Simulation summary

According to r2SCAN meta-GGA, monoclinic Ge3O8Sr2 in P21/c has a calculated Eg^dir of 3.73 eV.

At the r2SCAN meta-GGA level, monoclinic LiO8Ta3 in C2/c shows a calculated Eg^dir of 4.02 eV and a calculated E_gap with SO coupling of 3.90 eV.

At the HSE06 hybrid DFT level, K2LiPS4 in Fddd shows a calculated Eg^dir of 3.68 eV and a calculated E_gap with SO coupling of 3.61 eV.

At the HSE06 hybrid DFT level, hexagonal CsO3Pt in P63/mmc shows a calculated Eg^dir of 1.09 eV.

At the HSE06 hybrid DFT level, orthorhombic B5IMg8N10 in Imma shows a calculated Eg^dir of 3.96 eV, a calculated E_gap with SO coupling of 3.93 eV and a calculated min. direct gap (incl. SOC) of 3.96 eV.

According to HSE06 hybrid DFT, monoclinic Br2CdFK in P21/m has a calculated Eg^dir of 4.62 eV and a calculated E_gap with SO coupling of 4.39 eV.

According to HSE06 hybrid DFT, Hg6Ge2O7 in C2/m has a calculated Eg^dir of 2.82 eV, a calculated E_gap with SO coupling of 2.51 eV and a calculated min. direct gap (incl. SOC) of 2.86 eV.

According to HSE06 hybrid DFT, orthorhombic CdCsLaS3 in Cmcm has a calculated Eg^dir of 3.64 eV and a calculated E_gap with SO coupling of 3.61 eV.